Calculated properties

| Formula | Space group | Case | Functional | Remark | Result | measured |
|---|---|---|---|---|---|---|
| Nb$_{2}$Fe$_{3}$Co | #194 | - | PBEsol+DMFT | - | largest lasting moment of a d shell in the paramagnet 0.611 μB; largest instantaneous moment of a d shell 1.891 μB; mass enhancement of the quasiparticles 1.605 | - |
| MgSc$_{2}$SiS$_{6}$ | #148 | - | SevenNet-0 (machine-learned potential) | - | shear modulus (Hill average) 27.27 GPa; Young's modulus (Hill average) 70.94 GPa; elastic constant C11 90.61 GPa; elastic constant C12 38.90 GPa; elastic constant C13 39.83 GPa; elastic constant C33 119.3 GPa | - |
| Pt$_{5}$Ni$_{7}$ | #21 | - | MACE-MPA-0 (machine-learned potential) | - | volume 13.2 Å³/atom | - |
| NbNi$_{2}$Si | #225 | - | DFT-HSE06 | - | computed band gap 0.00 eV | - |
| Ag2CuIn | P3m1 | - | WC | doubtful | density of states within about 0.2 eV of the Fermi level 0.269 states/eV per atom | - |
| ScNi$_{2}$InN | #123 | - | PET-OMat-S (machine-learned potential) | - | energy of formation -0.38 eV/atom | - |
| AlB2-type CrB$_{2}$ | - | +1.5% biaxial strain parallel to (0001) | DFT-PBEsol | - | lattice constant a 3.000 Å; density 5.497 g/cm³; mean distance to the nearest neighbour 1.903 Å; shortest distance from B to its first shell of neighbours 1.732 Å; longest distance from B to its first shell of neighbours 1.732 Å; strain normal to the (0001) plane -2.685 % | unstrained CrB2 (P6/mmm): density = 5.22 g/cm³ (pycnometry); unstrained CrB2 (hexagonal, P6/mmm): a = 2.969 Å |
| PtSe$_{2}$O$_{6}$F$_{2}$ | #147 | - | r2SCAN+rVV10 | - | energy of formation -0.65 eV/atom | - |
| CaIn$_{2}$SiO$_{6}$ | #9 | - | DFT-r2SCAN | - | mean electron mass 0.37 m_e | - |
| Mg2SnSiAs4 | I-4 | -2% biaxial strain in the (100) plane | mTASK | - | onset of strong absorption (10 per μm) 2.877 eV; reflectance at 589 nm 23.90 %; refractive index at 589 nm 2.913; extinction coefficient at 589 nm 0.000; refractive index at 193 nm 2.139; extinction coefficient at 193 nm 2.124 | - |
| Ta6W5Ru | Immm | - | MACE-MPA-0 (machine-learned potential) | - | lowest optical phonon at the zone centre (negative if imaginary) 110.4 cm⁻¹ | - |
| VRe | R-3m | - | RPA@r2SCAN | - | energy of formation 0.05 eV/atom | - |
| FeB$_{4}$ | #58 | -1.5% biaxial strain parallel to (001) | PET-OMat-S (machine-learned potential) | - | energy relative to the unstrained cell 6.419 meV/atom; mean in-plane stress, positive in tension -9.967 GPa | - |
| Mg2Zn2S3Se | R3m | - | PET-MAD-S 1.6+D3(BJ) (machine-learned potential) | - | volume 21.5 Å³/atom | - |
| Gd$_{4}$BiSbN$_{4}$ | #123 | - | DFT-r2SCAN | - | transverse speed of sound in a polycrystal 1.552 km/s; elastic Debye temperature 185.5 K | - |
| LiAgAl$_{2}$Sn$_{2}$Se$_{8}$ | #44 | uniaxially strained by +1.5% along [001], zero transverse strain | HSE12s | - | computed smallest direct gap 0.871 eV; median energy of the optical transitions 5.286 eV | - |